{"formula": "gaseous HfCp2H⁻", "case": "anion of: bis(cyclopentadienyl)hydridohafnium", "xc": "ωB97M-V//ωB97X-D3(BJ)", "remark": "a ground state's spin is unsure; more diffuse functions might bind the anion more", "ground-state 2S + 1 value": 3}